First-principles data

Q: What does DFT (PBE) give for Cu2AlGaO4 (P-3m1) (remark: doubtful)?
A: The hole effective mass mh* harmonically averaged over directions is 7.274 m₀.

Task: estimate the DFT-LDA result for BaAlSiH (P3m1) (remark: doubtful).
Answer: hole effective mass mh* harmonically averaged over directions 0.551 m₀

Q: What does PBE+rVV10L give for tetragonal LaOBiS2 (uniaxial [110] strain of +0.75%) (remark: doubtful)?
A: The hole effective mass mh* harmonically averaged over directions is 1.643 m₀.

Q: What does DFT-LDA give for ordered Ge0.5Si0.5O2 (Pc) ((001) plane strained biaxially by +3%, remaining dimensions unchanged) (remark: doubtful)?
A: The hole effective mass mh* harmonically averaged over directions is 3.617 m₀.

Q: What does DFT (PBEsol) give for BaSrHf2O6 (Imm2) (+1.12% shear strain between [100] and [010]) (remark: doubtful)?
A: The hole effective mass mh* harmonically averaged over directions is 2.336 m₀.

Task: estimate the r²SCAN+rVV10 result for chalcopyrite magnesium germanium phosphide.
Answer: hole effective mass mh* harmonically averaged over directions 0.295 m₀

Task: estimate the DFT (PBEsol) result for TaNbO5 (Pm) (-0.75% biaxial strain in the (001) plane) (remark: doubtful).
Answer: hole effective mass mh* harmonically averaged over directions 2.104 m₀

Task: estimate the PBE+D3(BJ) result for ordered W0.5Mo0.5S2 (R3m) (uniaxial [1-100] strain of +3%).
Answer: hole effective mass mh* harmonically averaged over directions 0.605 m₀, strain energy per atom 10.15 meV per atom and tension-positive uniaxial stress 6.294 GPa

Task: estimate the optB88-vdW result for β-sodium disulfide.
Answer: hole effective mass mh* harmonically averaged over directions 0.949 m₀

Q: What does DFT (PBE) give for K2CuAs (Cmcm) (-2.25% biaxial strain in the (001) plane, other dimensions held)?
A: The hole effective mass mh* harmonically averaged over directions is 1.727 m₀, the strain energy per atom is 5.389 meV per atom and the average in-plane normal stress (+ tensile, − compressive) is -1.317 GPa.

Q: What does r²SCAN+D3(BJ) give for CdSnPSb (R3m) (remark: doubtful: the gap is so narrow that the bands may be inverted)?
A: The hole effective mass mh* harmonically averaged over directions is 0.086 m₀.

Q: What does rev-vdW-DF2 give for arsenic triiodide (R-3)?
A: The hole effective mass mh* harmonically averaged over directions is 0.952 m₀.